Computed values

Sr2Ni3 (Cmce)
functional: DFT-r2SCAN
real part of the relative permittivity at 633 nm: -0.23
Im(ε) at 633 nm: 19

CoFeTi4 (#123)
functional: DFT-r2SCAN
real part of the relative permittivity at 633 nm: 2.7
Im(ε) at 633 nm: 26